Computed values

- CoPRh (P4/nmm): r²SCAN unit cell dimension a 3.514 Å, c lattice constant 5.709 Å, calculated density 9.083 g/cm3, average nearest-neighbor distance 2.221 Å, minimum atomic pair distance r_min 2.213 Å
- F5Pd2 (P-1), point defect O(F) (site 2 of 3), sublattice concentration 1/20: PBEsol unit cell dimension a 4.991 Å, length of lattice vector b 5.836 Å, c lattice constant 7.005 Å, mean dopant–neighbour distance over the 2 closest atoms 1.878 Å, per-atom volume change ΔV/V0 -1.203 %